Simulation summary

According to r²SCANh, Al₄TiO₈ (C2/m) has a computed smallest direct gap of 3.89 eV, a crystallographic density D_x of 3.59 g cm⁻³ and an energy relative to competing phases of 23 meV per atom.